Simulation summary

r²SCAN+rVV10 run on As3Cd2Ge2P (10-1) surface (C2) finished: E_surf = 0.87 J/m^2
r²SCAN+rVV10 run on CsRu(CN)3 (P4bm), (111) surface (remark: may be polar) finished: E_surf = 0.99 J/m^2
r2SCAN run on Au4BaK (0001) surface (P6/mmm), alternative slab cut finished: E_surf = 0.49 J/m^2
r2SCAN run on CuGaGe2P4 (211) surface (I-42m) finished: E_surf = 0.94 J/m^2
r²SCAN+rVV10 run on Rb3CuO2F2 (Immm), (107) surface finished: E_surf = 0.39 J/m^2
r²SCAN+rVV10 run on Al3Sb4 (0001) surface (R3m) (remark: may be polar) finished: E_surf = 0.43 J/m^2
r²SCAN+rVV10 run on At3PbRb (01-12) surface (R3c) (remark: perhaps lowered by a distortion) finished: E_surf = 0.18 J/m^2
r2SCAN run on B2HfOsReTa2 (110) surface (Amm2) finished: E_surf = 3.04 J/m^2